Simulation summary

Formula; Symmetry; System; Functional; Remark; Result
CoAl; Pm-3m; Br interstitial defect, most stable position, Br coordination: 4 Co + 2 Al, Br source: Br2(g); RPBE on rescaled r2SCAN geometries; "not checked against measurements; run without spin, though r2SCAN would give the crystal moments; the small cell strains the interstitial, raising its energy"; "solution energy without ZPE correction 9.47 eV; energy of dissolution (r2SCAN ZPVE included) 9.51 eV"
TiN; Fm-3m; P interstitial defect, most stable configuration, P on the site of a displaced N atom, 6 Ti and 2 N neighboring P, host N left off lattice positions, relative to P2 gas; r2SCAN+rVV10 on rescaled r2SCAN geometries; "not checked against measurements; the small cell strains the interstitial, raising its energy"; "solution energy without ZPE correction 7.38 eV; energy of dissolution (r2SCAN ZPVE included) 7.44 eV"
TiAlN2; I41/amd; S trapped at a vacancy of N, S next to 3 Al and 3 Ti and 2 N, including the vacancy's formation, S taken from H2S with release of H2, removed N referred to the pure element; r2SCAN+rVV10 on rescaled r2SCAN geometries; not checked against measurements; "solution energy without ZPE correction 4.14 eV; energy of dissolution (r2SCAN ZPVE included) 4.08 eV"
Pd2Si; P-62m; substitutional Bi impurity at the Si site, lowest-energy inequivalent site, rich limits bounded by the elemental phases or spontaneous vacancy formation, competing compounds not considered; r2SCAN; not checked against measurements; "defect formation energy of dissolved Bi, Pd-rich chemical potentials, bulk Bi reference -0.40 eV; defect formation energy of dissolved Bi, Si-rich chemical potentials, bulk Bi reference 1.68 eV"